Computed values

Crystal & Space group & Functional & Result \\
\hline
SnBa2Te4 & P2_1/c & r2SCAN+rVV10 & Sn–Te nearest-neighbor distance 2.75 angstrom; Ba–Te nearest-neighbor distance 3.41 angstrom \\
Ga2RuSc3 & P4/mmm & r²SCAN & stiffness matrix element C11 177 GPa; stiffness matrix element C12 70.1 GPa; stiffness matrix element C13 76.2 GPa; stiffness matrix element C33 139 GPa; stiffness matrix element C44 77.2 GPa; stiffness matrix element C66 75.7 GPa \\